DFT results

At the LAK + Landauer transport level, interstitial C at the asymmetric 40.5° grain boundary (5 -14 3)/(-5 -13 6) (Σ23) in bcc Mo (site ranked 17 of 82 from the most stable by a learned potential, 0.66 solute atoms per nm²) (remark: the same calculation in r2SCAN missed its lab check on pure metals' clean boundaries) shows a solute-induced increase in specific grain boundary resistance of 0.074 fΩ m², an ASR (area-specific resistance) of 1.05 fΩ m², a mean electron reflection probability for incidence from the (5 -14 3) grain of 55.5 %, a mean electron reflection probability for incidence from the (-5 -13 6) grain of 54.8 % and a Landauer conductance divided by cross-sectional area of 0.5257 ×10¹⁵ S/m².

At the LAK + Landauer transport level, Sn segregated to the Σ7 (21-30)[0001] symmetric tilt GB in hexagonal close-packed Ru (sitting substitutionally on Ru positions, solute excess counted as 1.64 solute atoms per nm²) (remark: the same calculation in r2SCAN missed its lab check on pure metals' clean boundaries; may not be converged) shows a solute-induced increase in specific grain boundary resistance of 0.183 fΩ m², an ASR (area-specific resistance) of 0.762 fΩ m², a R̄ of 52.8 % and a Landauer conductance divided by cross-sectional area of 0.6935 ×10¹⁵ S/m².

At the r2SCAN + Landauer transport level, S at the grain boundary of a Σ3 (112)[1-10] symmetric tilt bicrystal of fcc Cu (sitting substitutionally on Cu positions, solute excess counted as 3.19 solute atoms per nm²) (remark: this method missed its lab check on pure metals' clean boundaries; the solute changed the boundary's structure; may not be converged) shows a solute-induced increase in specific grain boundary resistance of 0.427 fΩ m², an ASR (area-specific resistance) of 0.532 fΩ m², a R̄ of 37.5 % and a Landauer conductance divided by cross-sectional area of 0.7048 ×10¹⁵ S/m².